Calculated properties

1. h-BN (P63/mmc), B on N's site next to O on N's site, at the measured lattice, charge 0, spin 1/2, about C1 symmetry, nucleus: B with 3 B at 1.55 to 1.58 Å, part of the defect and with the most spin: HSE06 ¹¹B nuclear quadrupole coupling eQV_zz/h 4.48 MHz, quadrupole asymmetry parameter 0.08, net spin within the atom's Voronoi cell 0.430 electrons, integrated s spin density inside the atomic PAW sphere 0.014 electrons, p contribution to the site's PAW-sphere spin magnetisation 0.195 electrons